Simulation summary

rev-vdW-DF2//r²SCAN+rVV10 run on bare (110) face of tungsten, reaction WF6 → WF5* + F* at a full inhibitor layer of acetylacetone (enol) (bound by Hacac → C5H7O2* + ½ H2; 2.7 per nm²), less one molecule per cell,, 1.48 nm² supercell (remark: not checked against measurements; an unconfirmed saddle) finished: transition-state energy referenced to the reactants at infinite separation = -2.00 eV, activation barrier relative to the adsorbed state = 0.02 eV, transition-state energy difference between the inhibited and uninhibited surfaces (inhibited − uninhibited, each at its best site) = -0.43 eV
RPBE//r²SCAN+rVV10 run on Cl(0.5 ML, fourfold hollow)/Cu(100) in a c(2×2) structure, reaction Cl* + MoO2Cl2 → MoO2Cl3* (bound by one of its O in the place of that Cl), 1.01 nm² supercell (remark: not checked against measurements; the product is barely a minimum) finished: reaction energy with the products still adsorbed, referenced to the separated reactants = 1.75 eV
r²SCAN+rVV10 run on OH-terminated amorphous SiO2 (4.1 OH nm⁻²), reaction O-H* + Ru(EtCp)2 → O-Ru(EtCp)* + EtCpH (Ru(EtCp)2 = bis(ethylcyclopentadienyl)ruthenium) at a full inhibitor layer of (tert-butyl)(dimethylamino)dimethylsilane (bound by SiMe2(tBu)(NMe2) + H* → SiC6H15* + C2H7N; 2.1 per nm²), 1.45 nm² supercell (remark: not checked against measurements; one patch of a glass that a learned potential made; the slab has a lower form) finished: reaction energy with the products still adsorbed, referenced to the separated reactants = 1.49 eV
transition-state theory on r²SCAN+rVV10 run on H/Si0.5Ge0.5(100)-(2×1) (two H per dimer, one on each atom), reaction Si-H* + RuCp2 → Si-Ru(C5H5)* + CpH (with further changes of bonds; RuCp2 = bis(cyclopentadienyl)ruthenium), at a gas pressure of 10 Pa, in a 1.22 nm² simulation cell (remark: this method missed its lab check on sticking probabilities; one random arrangement of the alloy; other bonds change too) finished: log10 of the net turnover frequency in s⁻¹ at 150 °C, neglecting competing reactions = -14.1, log10 of the net turnover frequency in s⁻¹ at 250 °C, neglecting competing reactions = -11.3, log10 of the net turnover frequency in s⁻¹ at 350 °C, neglecting competing reactions = -9.4, log10 of the net turnover frequency in s⁻¹ at 450 °C, neglecting competing reactions = -8.0
rev-vdW-DF2//r²SCAN+rVV10 run on bare TiN(100), MoCl5 adsorbed on a full inhibitor layer of benzenethiol (bound by PhSH → C6H5S* + ½ H2; 2.8 per nm²), 1.78 nm² cell (remark: not checked against measurements) finished: adsorption energy for molecular (undissociated) adsorption, negative if favourable = -2.45 eV
optB88-vdW//r²SCAN+rVV10 run on bare (0001) face of ruthenium, reaction Ru(tmm)(CO)3 → C7H5O3Ru* + H* (by C-H scission; Ru(tmm)(CO)3 = tricarbonyl(trimethylenemethane)ruthenium) at a full inhibitor layer of pinacolborane (bound by HBpin → BC6H12O2* + ½ H2; 2.5 per nm²), 1.57 nm² supercell (remark: not checked against measurements; the inhibitors move aside, over an unknown barrier) finished: reaction energy with the products still adsorbed, referenced to the separated reactants = 0.64 eV
r²SCAN+rVV10 run on bare CoSi2(111) slab with a Si-Co-Si top trilayer, HfCl4 adsorbed on a full inhibitor layer of aniline (bound by aniline → C6H6N* + H*; 3.6 per nm²), 1.10 nm² supercell (remark: not checked against measurements) finished: adsorption energy for molecular (undissociated) adsorption, negative if favourable = -0.70 eV
transition-state theory on HSE06-D3(BJ)//r²SCAN+rVV10 run on OH-terminated amorphous HfO2 (6.7 OH nm⁻²), reaction [C4H9S]* + GaMe3 → Me* + [C4H9S]GaMe2 (GaMe3 = trimethylgallium) at a full inhibitor layer of butanethiol (bound by BuSH + OH* → C4H9S* + H2O; 3.3 per nm²), at a gas pressure of 10 Pa, in a 1.19 nm² simulation cell (remark: not checked against measurements; from a constrained structure, not a true saddle; one patch of a glass that a learned potential made; the products lie above the transition state; with estimated vibrations) finished: log k (base 10, k in s⁻¹) for the surface reaction from the adsorbed state at 250 °C = 0.3
r²SCAN+rVV10 run on hydroxylated monoclinic ZrO2(-111), with 4.5 bridging OH per nm², reaction MoO2(acac)2 → MoO2(acac)* + acac* (MoO2(acac)2 = bis(acetylacetonato)dioxomolybdenum), 1.33 nm² cell (remark: this method missed its lab check on barriers; a lower path may exist; includes a rearrangement of the surface; the saddle may be that of another motion) finished: activation barrier relative to the adsorbed state = 1.03 eV
transition-state theory on rev-vdW-DF2//r²SCAN+rVV10 run on amorphous Si3N4 with 4.3 NH2 and 4.3 NH per nm², carrying the product of N-H* + MoCp2H2 → N-MoH2(C5H5)* + CpH, H2 adsorbed, at a gas pressure of 10 Pa, in a 1.16 nm² simulation cell (remark: not checked against measurements; includes a rearrangement of the surface; one patch of a glass that a learned potential made; the slab has a lower form) finished: log10(equilibrium coverage) of the molecularly adsorbed species at 250 °C, as a fraction of sites and with reactions neglected = -9.8
transition-state theory on rev-vdW-DF2//r²SCAN+rVV10 run on amorphous WO3 slab with a surface OH density of 4.1 per nm², modeling the native oxide on tungsten, reaction Si(nPr)(OMe)3 → Si(nPr)(OMe)2* + OMe* (Si(nPr)(OMe)3 = trimethoxy(propyl)silane), at a gas pressure of 10 Pa, in a 1.46 nm² simulation cell (remark: this method missed its lab check on sticking probabilities; a higher saddle may lie on the way; an unconfirmed saddle; from a constrained structure, not a true saddle; one patch of a glass that a learned potential made; the product can fall back, so it assumes a further step that takes 1 s; with estimated vibrations) finished: log10 of the net turnover frequency in s⁻¹ at 150 °C, neglecting competing reactions = -5.6, log10 of the net turnover frequency in s⁻¹ at 250 °C, neglecting competing reactions = -8.0, log10 of the net turnover frequency in s⁻¹ at 350 °C, neglecting competing reactions = -9.7, log10 of the net turnover frequency in s⁻¹ at 450 °C, neglecting competing reactions = -10.9
r²SCAN+rVV10 run on F-terminated amorphous Al2O3 (7.2 F nm⁻²), reaction F* + HfCl4 → Cl* + HfFCl3 at a full inhibitor layer of aniline (bound by aniline → aniline*; 0.9 per nm²), 1.11 nm² supercell (remark: one patch of a glass that a learned potential made; the slab has a lower form) finished: net Bader charge of the reacting Al atom at the TS = 2.59 e, net Bader charge of the reacting F atom at the TS = -0.86 e, net Bader charge of the reacting Hf atom at the TS = 2.55 e, net Bader charge of the reacting Cl atom at the TS = -0.71 e
transition-state theory on HSE06-D3(BJ)//r²SCAN+rVV10 run on amorphous MoO3 with 4.1 OH per nm² (a model of molybdenum's native oxide), carrying the product of Mo(cht)(CO)3 → Mo(cht)(CO)2* + CO, reaction Mo(cht)(CO)2* + H2 → MoH(cht)(CO)2* + H* (with that H on an atom that held the fragment), at a gas pressure of 10 Pa, in a 1.46 nm² simulation cell (remark: not checked against measurements; a higher saddle may lie on the way; a lower path may exist; a spin crossing wasn't calculated; one patch of a glass that a learned potential made; the adsorbed and transition states count from slightly different forms of the surface; the precursor's own reaction is doubtful; the product can fall back, so it assumes a further step that takes 1 s; the reference surface relaxed to a lower form; the surface rearranged as it relaxed; with estimated vibrations) finished: log10 of the net turnover frequency in s⁻¹ at 150 °C, neglecting competing reactions = -14.3, log10 of the net turnover frequency in s⁻¹ at 250 °C, neglecting competing reactions = -10.8, log10 of the net turnover frequency in s⁻¹ at 350 °C, neglecting competing reactions = -8.5, log10 of the net turnover frequency in s⁻¹ at 450 °C, neglecting competing reactions = -8.2
HSE06-D3(BJ)//r²SCAN+rVV10 run on Cu2O(100) with 5.6 bridging OH per nm² (a model of copper's native oxide), carrying the product of MoCp2H2 → MoH(C5H5)2* + H*, H2 adsorbed, 1.43 nm² supercell (remark: not checked against measurements) finished: adsorption energy for molecular (undissociated) adsorption, negative if favourable = -0.12 eV
r²SCAN+rVV10 run on hexagonal La2O3(0001) surface with a hydroxyl density of 10.0 OH/nm², reaction [C6H5N]H* + Hf(NMe2)4 → [C6H5N]Hf(NMe2)3* + HNMe2 (Hf(NMe2)4 = tetrakis(dimethylamido)hafnium) at a full inhibitor layer of aniline (bound by aniline + OH* → C6H6N* + H2O; 3.3 per nm²), 1.20 nm² supercell (remark: an unconfirmed saddle; other bonds change too; the slab has a lower form; the surface has many forms, and lower ones may exist) finished: shorter active H-N distance in the transition state = 1.27 Å, larger reactive H-N separation at the transition state = 1.38 Å, shorter active Hf-N distance in the transition state = 2.19 Å, larger reactive Hf-N separation at the transition state = 3.90 Å
transition-state theory on r²SCAN+rVV10 run on bare NiSi(010), in the setting Pnma, whose b is the shortest axis, reaction [C6H5N]H* + Ru(EtCp)2 → [C6H5N]Ru(EtCp)* + EtCpH (Ru(EtCp)2 = bis(ethylcyclopentadienyl)ruthenium) at a full inhibitor layer of aniline (bound by aniline → C6H6N* + H*; 2.7 per nm²), 1.13 nm² cell, gas at 10 Pa (remark: not checked against measurements; from a constrained structure, not a true saddle; other bonds change too; the final products' energy is unknown; the slab has a lower form; with estimated vibrations) finished: log10 of the net turnover frequency in s⁻¹ at 150 °C, neglecting competing reactions = -35.6, log10 of the net turnover frequency in s⁻¹ at 250 °C, neglecting competing reactions = -29.0, log10 of the net turnover frequency in s⁻¹ at 350 °C, neglecting competing reactions = -24.6
rev-vdW-DF2//r²SCAN+rVV10 run on bare W-terminated WC(0001), reaction MoO2Cl2 → MoOCl* + O* + Cl* (in which further bonds part too), 0.88 nm² supercell (remark: r2SCAN+rVV10 missed its lab check on barriers; a bond of the adsorbed molecule is much longer than in the gas; a lower path may exist; a lower, reacted state exists; a structure isn't fully relaxed; other bonds change too) finished: activation barrier relative to the adsorbed state = 0.98 eV